YInZn2Si2N6 (P1) by PBEsol -> energy of mixing from YZnSiN3 and InZnSiN3 in the Cc structure 3.594 meV/atom